First-principles data

* Ir$_2$O$_6$Pt (space group P4$_2$/mnm, No. 136): r²SCAN volume 10.7 Å³ per atom
* CdP$_2$S$_2$Ta$_3$ (space group P6$_3$/mmc, No. 194): r²SCAN volume 18.3 Å³ per atom
* Ge$_3$NiPr (space group I4mm, No. 107): LDA volume 17.7 Å³ per atom
* Cl$_6$Cu$_2$Re (space group R$\bar{3}$, No. 148): optB88-vdW volume 21.8 Å³ per atom
* Hf$_2$Li$_4$N$_5$Sc (space group P2$_1$/m, No. 11): r²SCAN volume 10.1 Å³ per atom
* InMg$_8$Se$_3$Te$_6$ (space group P1, No. 1): HSEsol volume 30.8 Å³ per atom
* Ba2SrIn2O6 (space group C2/c): HSE06 volume 16.0 Å³ per atom
* TlCu2VO5 (space group P4mm): r2SCAN+U+rVV10 volume 14.4 Å³ per atom